Calculated properties

HSE06 run on cesium iron fluoride (Cs₂FeF₆) in P-3m1, #164, (11-20) face, film thickness 6.1 Å finished: net spin moment = 0.44 μB per atom
r2SCAN+D3(BJ) run on vanadium telluride (VTe₄) in P4/nbm, #125, two-dimensional crystal, 2L finished: net spin moment = 0.25 μB per atom
r2SCAN+rVV10 run on Li3SbNi2O6 in C2/m, (010) surface, 13.4 Å film finished: net spin moment = 0.33 μB per atom
HSEsol run on Fe-Pt compound FePt₂ in I4/mmm, #139 finished: net spin moment = 1.36 μB per atom
PBEsol run on MnFePd₂PtNi₃ in Pmmm, #47 finished: net spin moment = 1.17 μB per atom
r2SCAN+rVV10 run on Nb-Cr-Mn compound Nb₅CrMn₄ in P4/mmm, #123, (110) face, film thickness 8.6 Å finished: net spin moment = 0.54 μB per atom
HSE06+D3(BJ) run on copper sulfate in P2₁/m, #11, two-dimensional crystal, 3L (remark: not the ground state) finished: net spin moment = 0.17 μB per atom
PBEsol run on manganese carbide (Mn₃C₂) in R-3c, #167, (0001) face, film thickness 4.4 Å finished: net spin moment = 1.32 μB per atom
r²SCAN run on Ce-Hg compound CeHg₃ in P6₃/mmc, #194 finished: net spin moment = 0.31 μB per atom
HSE06 run on rubidium magnesium chromium bromide (RbMgCrBr₆) in P312, #149, (11-20) face, film thickness 6.6 Å finished: net spin moment = 0.33 μB per atom
r²SCAN run on Pr-Cd compound PrCd₂, (10-10)-oriented slab, ~9 Å thick, outermost Cd replaced by Pb finished: net spin moment = 0.90 μB per atom
PBEsol run on Ti-Ga compound Ti₅Ga₃ in I4/mcm, #140, (101) face, film thickness 8.9 Å finished: net spin moment = 0.20 μB per atom